Simulation summary

| Crystal | Symmetry | Case | Theory | Total magnetic moment per atom [μB per atom] |
|---|---|---|---|---|
| Co$_4$Ga$_3$Ge (cobalt gallium germanide) | #123 | (110) slab, 8.0 Å thick film | GGA-PBEsol | 0.0 |